We ran HSE06 on a (001)-oriented surface of NpSi in Cmcm (17.0 Å thick layer) and found that its calculated band gap is 0.0 eV.